rev-vdW-DF2//r²SCAN+rVV10 predicts that freestanding monolayer h-BN with adsorbed XeF2 (coverage 0.74 per nm², reacted: split into Xe (unbound) and 2 × F (on B), 2 Xe-F bonds opened) (remark: not checked against measurements; other products may be lower) has a reactive adsorption energy from the gas (negative if exothermic) of -0.43 eV.

RPBE-D3//r²SCAN+rVV10 gives SiH2(NEt2)2 adsorbed on amorphous InGaZnO4 with 6.9 OH per nm² (coverage 0.43 per nm², reacted: SiC8H23N2 (with H from the surface, on Ga and O)) (remark: not checked against measurements; one small patch, and a learned potential made the glass; the surface is metastable, as it has a lower form; other products may be lower) a reactive adsorption energy from the gas (negative if exothermic) of -2.10 eV.

vdW-DF2 predicts that GaMe3 adsorbed on bare Al(111) (coverage 0.91 per nm², reacted: split into GaC2H6 (on Al) and CH3 (on Al), 1 Ga-C bond opened) (remark: the same calculation in r2SCAN+rVV10 missed its lab check; other products may be lower) has a reactive adsorption energy from the gas (negative if exothermic) of -0.62 eV.

HSE06-D3//r²SCAN+rVV10 gives HfBr4/a-Si3N4 (4.3 NH2 nm⁻², 4.3 NH nm⁻²) (coverage 0.86 per nm², reacted: split into HfBr3 (on N) and Br (on Si), 1 Br-Hf bond opened) (remark: not checked against measurements; one small patch, and a learned potential made the glass; the surface is metastable, as it has a lower form; other products may be lower) a reactive adsorption energy from the gas (negative if exothermic) of -2.62 eV.

HSE06-D3//r²SCAN+rVV10 predicts that HBr on the unhydroxylated clean wz-ZnO(10-10) surface (coverage 0.75 per nm², reacted: split into Br (on Zn) and H (on O), 1 Br-H bond opened) (remark: not checked against measurements; other products may be lower) has a reactive adsorption energy from the gas (negative if exothermic) of -2.52 eV.

vdW-DF2 predicts that adsorbed HCl on clean IrO2(110) (coverage 0.83 per nm², reacted: split into Cl (on Ir) and H (on O), 1 Cl-H bond opened) (remark: the same calculation in r2SCAN+rVV10 missed its lab check; the thin slab distorts; other products may be lower) has a reactive adsorption energy from the gas (negative if exothermic) of -2.40 eV.

RPBE-D3//r²SCAN+rVV10 gives HF adsorbed on hydroxylated bixbyite Y2O3(111), with 3.1 bridging OH per nm² (coverage 0.52 per nm², reacted: split into F (on Y) and H (on O), 1 F-H bond opened) (remark: not checked against measurements; other products may be lower) a reactive adsorption energy from the gas (negative if exothermic) of -2.01 eV.

RPBE predicts that the H2S adsorption complex on clean Ni(111) (coverage 1.20 per nm², reacted: split into S (on Ni) and 2 × H (on Ni), 2 S-H bonds opened) (remark: the same calculation in r2SCAN+rVV10 missed its lab check; other products may be lower) has a reactive adsorption energy from the gas (negative if exothermic) of -2.25 eV.

r²SCAN+rVV10 predicts that adsorption system of HCOOH on hydroxylated ZrO2(-111) (monoclinic phase), 4.5 bridging OH nm^-2 (coverage 0.75 per nm², reacted: split into CHO2 (on Zr) and H (on O), 1 O-H bond opened) (remark: not checked against measurements; other products may be lower) has a reactive adsorption energy from the gas (negative if exothermic) of -2.34 eV.

HSE06-D3//r²SCAN+rVV10 predicts that SiCl4 adsorbed on hydroxylated bixbyite In2O3(111) with 3.4 × 10¹⁴ bridging OH per cm² (coverage 0.56 per nm², reacted: split into SiCl3 (on O) and Cl (on In), 1 Si-Cl bond opened) (remark: not checked against measurements; other products may be lower) has a reactive adsorption energy from the gas (negative if exothermic) of -3.10 eV.

ωB97M-V//r²SCAN+rVV10 gives HBr on a fluorinated β-Ga2O3(010) slab with 2.9 terminal and 8.7 bridging F per square nanometre (coverage 0.73 per nm², reacted: split into Br (on Ga) and H (on F), 1 Br-H bond opened) (remark: not checked against measurements; the surface is metastable, as it has a lower form; other products may be lower) a reactive adsorption energy from the gas (negative if exothermic) of -1.02 eV.

vdW-DF2 gives SiH3Cl adsorbed on bare CoSi2(111), ending in a Si-Co-Si trilayer (coverage 0.91 per nm², reacted: split into SiH3 (on Co and Si) and Cl (on Co and Si), 1 Si-Cl bond opened) (remark: not checked against measurements; other products may be lower) a reactive adsorption energy from the gas (negative if exothermic) of -0.03 eV.

r²SCAN+rVV10 gives the InCl3 adsorption complex on clean Ru(0001) (coverage 0.99 per nm², reacted: split into InCl (on Ru) and 2 × Cl (on Ru), 2 In-Cl bonds opened) (remark: this method missed its lab check; counts from the monomer, though the vapour can be largely dimers) a reactive adsorption energy from the gas (negative if exothermic) of -4.82 eV.

rev-vdW-DF2 gives the acetic acid/W(110) adsorption system with a clean substrate surface (coverage 0.88 per nm², reacted: split into C2H4O (on W) and O (on W), 1 C-O bond opened) (remark: the same calculation in r2SCAN+rVV10 missed its lab check; other products may be lower) a reactive adsorption energy from the gas (negative if exothermic) of -2.84 eV.

rev-vdW-DF2//r²SCAN+rVV10 predicts that SiH2Cl2 adsorbed on Si(100)-(2×1), with one NH2 and one H on each dimer, and every NH2 on the same side of the row (coverage 0.85 per nm², reacted: split into SiNH4Cl (with NH2 from the surface, unbound) and Cl (on Si), 1 Si-Cl bond opened) (remark: not checked against measurements; other products may be lower) has a reactive adsorption energy from the gas (negative if exothermic) of -0.73 eV.

rev-vdW-DF2//r²SCAN+rVV10 gives acetone adsorbed on amorphous SiO2 with 2.1 OSiMe3 and 2.1 OH per nm² (coverage 0.69 per nm², reacted: C4H9O (with CH3 from the surface, on Si)) (remark: not checked against measurements; one small patch, and a learned potential made the glass; the surface is metastable, as it has a lower form; other products may be lower) a reactive adsorption energy from the gas (negative if exothermic) of -1.52 eV.

r²SCAN+rVV10 predicts that CF2 on the (001) face of fluorinated monoclinic HfO2 with 7.6 bridging F/nm² (coverage 0.95 per nm², reacted: split into CF (on Hf and O) and F (on Hf), 1 C-F bond opened) (remark: not checked against measurements; one of several forms of this termination; the surface is metastable, as it has a lower form; other products may be lower) has a reactive adsorption energy from the gas (negative if exothermic) of -2.90 eV.

rev-vdW-DF2//r²SCAN+rVV10 gives O3 on H-terminated Si0.5Ge0.5(100)-(2×1), with one H per dimer atom (coverage 0.82 per nm², reacted: split into O (on Si) and O2 (on Ge and Si), 1 O-O bond opened) (remark: not checked against measurements; one random arrangement of the alloy; other products may be lower) a reactive adsorption energy from the gas (negative if exothermic) of -7.00 eV.

rev-vdW-DF2//r²SCAN+rVV10 gives SiCl4 adsorbed on bare AlN(10-10) (coverage 1.08 per nm², reacted: split into SiCl3 (on Al and N) and Cl (on Al), 1 Si-Cl bond opened) (remark: not checked against measurements; other products may be lower) a reactive adsorption energy from the gas (negative if exothermic) of -3.29 eV.

ωB97M-V//r²SCAN+rVV10 gives Ta(NMe2)5 adsorbed on bare α-Al2O3(0001) (coverage 0.73 per nm², reacted: split into TaC8H24N4 (on Al and O) and C2H6N (on Al), 1 Ta-N bond opened) (remark: not checked against measurements; other products may be lower) a reactive adsorption energy from the gas (negative if exothermic) of -4.39 eV.

ωB97M-V//r²SCAN+rVV10 gives NH3 adsorbed on zinc-blende ZnS(110), with one H2S for each top Zn, a third of them split into SH and H (coverage 0.82 per nm², reacted: NH4 (with H from the surface, unbound)) (remark: not checked against measurements; the surface is metastable, as it has a lower form; other products may be lower) a reactive adsorption energy from the gas (negative if exothermic) of -0.78 eV.

r²SCAN+rVV10 gives clean c-TaN(100) substrate, distorted, after Cr(CO)6 adsorption (coverage 0.65 per nm², reacted: 4 of its O on 1 Ta, 3 of its C on 1 Ta, its Cr on 1 Ta, rearranged, and in the adsorbate 1 C-C bond formed, and in the surface 1 Ta-N bond formed) (remark: this method missed its lab check; the thin slab distorts; the surface is metastable, as it has a lower form; other products may be lower) a reactive adsorption energy from the gas (negative if exothermic) of -3.78 eV.

rev-vdW-DF2 predicts that SO2 on the bare (001) surface of TiSi2 in the C54 structure (coverage 0.64 per nm², reacted: split into 2 × O (on Si and Ti) and S (on Si and Ti), 2 S-O bonds opened) (remark: not checked against measurements; the thin slab distorts; the surface is metastable, as it has a lower form; other products may be lower) has a reactive adsorption energy from the gas (negative if exothermic) of -6.67 eV.

r²SCAN+rVV10 gives Si2H6 adsorbed on bare Mo(110) (coverage 0.89 per nm², reacted: split into 2 × SiH3 (on Mo), 1 Si-Si bond opened) (remark: this method missed its lab check; other products may be lower) a reactive adsorption energy from the gas (negative if exothermic) of -5.11 eV.

rev-vdW-DF2//r²SCAN+rVV10 predicts that InMe3 adsorbed on fluorinated rutile TiO2(110), with 5.2 terminal F and 5.2 bridging F per nm² (coverage 0.87 per nm², reacted: split into InCH3 (on F and O) and C2H6 (unbound), 2 In-C bonds opened and 1 C-C bond formed) (remark: not checked against measurements; depends on the slab's thickness; the surface is metastable, as it has a lower form; other products may be lower) has a reactive adsorption energy from the gas (negative if exothermic) of -3.18 eV.

vdW-DF2 predicts that MgCp2 adsorbed on bare Rh(111) (coverage 1.01 per nm², reacted: split into MgC5H5 (on Rh) and C5H5 (on Rh), 5 Mg-C bonds opened) (remark: the same calculation in r2SCAN+rVV10 missed its lab check; other products may be lower) has a reactive adsorption energy from the gas (negative if exothermic) of -2.18 eV.

RPBE gives the HBr adsorption complex on clean Co(0001) (coverage 1.19 per nm², reacted: split into Br (on Co) and H (on Co), 1 Br-H bond opened) (remark: the same calculation in r2SCAN+rVV10 missed its lab check; other products may be lower) a reactive adsorption energy from the gas (negative if exothermic) of -1.68 eV.

ωB97M-V//r²SCAN+rVV10 predicts that InMe3 adsorbed on bare Ge(100), with buckled dimers (p(2×2)) (coverage 0.78 per nm², reacted: split into InC2H6 (on Ge) and CH3 (on Ge), 1 In-C bond opened) (remark: the same calculation in r2SCAN+rVV10 missed its lab check) has a reactive adsorption energy from the gas (negative if exothermic) of -2.51 eV.

r²SCAN+rVV10 gives InCl3 adsorbate on a clean NiSi(010) substrate, space group Pnma (No. 62, standard setting), b shortest (coverage 0.89 per nm², reacted: split into In (on Ni) and 3 × Cl (on Si), 3 In-Cl bonds opened) (remark: not checked against measurements; the thin slab distorts; counts from the monomer, though the vapour can be largely dimers; the surface is metastable, as it has a lower form; other products may be lower) a reactive adsorption energy from the gas (negative if exothermic) of -4.04 eV.

r²SCAN+rVV10 gives the SiH3Cl adsorption complex on clean Ir(111) (coverage 0.98 per nm², reacted: split into SiCl (on Ir) and 3 × H (on Ir), 3 Si-H bonds opened) (remark: this method missed its lab check) a reactive adsorption energy from the gas (negative if exothermic) of -3.78 eV.

r²SCAN+rVV10 predicts that SiHMe3 adsorbed on bare RuAl(110) (coverage 1.00 per nm², reacted: split into SiC2H6 (on Ru), H (on Ru) and CH3 (on Ru), 1 Si-H and 1 Si-C bonds opened) (remark: this method missed its lab check; other products may be lower) has a reactive adsorption energy from the gas (negative if exothermic) of -2.50 eV.

r²SCAN+rVV10 predicts that AlEt3 adsorbed on hydroxylated rutile SnO2(110), with 4.7 terminal OH and 4.7 bridging OH per nm² (coverage 0.78 per nm², reacted: split into AlC4H10 (on O) and C2H6O (with OH from the surface, unbound), 1 Al-C bond opened) (remark: not checked against measurements; electrons probably enter the slab's conduction band, so it's sensitive to the cell and method; depends on the slab's thickness; counts from the monomer, though the vapour can be largely dimers; other products may be lower) has a reactive adsorption energy from the gas (negative if exothermic) of -1.68 eV.